DFT results

| Formula | Space group | System | Theory | Remark | Result |
|---|---|---|---|---|---|
| Zn | - | (10-10) film, about 12 Å thick, with Ga for the outermost Zn | DFT (LDA) | - | electronic density of states near the Fermi level (within about 0.2 eV) 0.283 states/eV per atom |
| AlWMo | I4mm | - | DFT (r2SCAN) | - | electronic density of states near the Fermi level (within about 0.2 eV) 0.740 states/eV per atom; avg. Fermi velocity vF 3.728 10⁵ m/s |
| InGaPSb | R3m | - | DFT-PBEsol | - | electronic density of states near the Fermi level (within about 0.2 eV) 0.144 states/eV per atom |
| TiMo(010) | Cmmm | 6.9 Å slab | DFT (LDA) | - | electronic density of states near the Fermi level (within about 0.2 eV) 1.075 states/eV per atom |
| PtNiGe2 | Pmc21 | (110) surface, 12.4 Å film | DFT (r2SCAN) | - | electronic density of states near the Fermi level (within about 0.2 eV) 0.305 states/eV per atom |
| 1T'-molybdenum(IV) telluride | - | 2D sheet, thickness of 2 layers | LDA (VWN) | - | electronic density of states near the Fermi level (within about 0.2 eV) 0.324 states/eV per atom |
| Pd5AlI2 | I4/mmm | - | PBE+D3(BJ) | - | electronic density of states near the Fermi level (within about 0.2 eV) 0.404 states/eV per atom |
| AuGa2 | - | (111) slab, thickness ≈ 7 Å, In substituted for the outermost Ga | PBEsol+SOC | - | electronic density of states near the Fermi level (within about 0.2 eV) 0.418 states/eV per atom |
| RuCu2 | I4/mmm | - | DFT-PBE | - | electronic density of states near the Fermi level (within about 0.2 eV) 0.847 states/eV per atom |
| vanadium(IV) oxide(R) | - | (001)-oriented surface, 7.0 Å slab | DFT-PBE | - | electronic density of states near the Fermi level (within about 0.2 eV) 0.450 states/eV per atom; degree of spin polarisation around EF 90.01 %; highest spin magnetic moment among all atomic sites 0.688 μB |
| RuNiGe2 | P21 | - | DFT (LDA) | doubtful | electronic density of states near the Fermi level (within about 0.2 eV) 0.193 states/eV per atom |
| TiTaSi2 | P-6m2 | - | DFT-PBEsol | - | electronic density of states near the Fermi level (within about 0.2 eV) 0.417 states/eV per atom; avg. Fermi velocity vF 6.573 10⁵ m/s |